DFT results

compound  space group  method  result
MoNiP  #189  DFT-r2SCAN  elongation of the equilibrium shape 1.03; flatness of the equilibrium shape 1; mean surface energy of the equilibrium shape 1.94 J/m²; formation energy of a 5 nm particle -0.392 eV per atom; sphericity of the equilibrium shape 0.94
Fe3Ni  #123  DFT-r2SCAN  mean energy of a set of vacancies 1.57 eV